DFT results

According to DFT-r2SCAN, sigma-9 (114)[1-10] symmetric tilt grain boundary in bcc Mo containing Sb (Γ = 1/0.84 atoms/nm²) (remark: not checked against measurements) has a surface segregation energy from a substitutional site in bulk Mo, solute at its most stable site on either fracture surface (negative if bound) of -3.60 eV.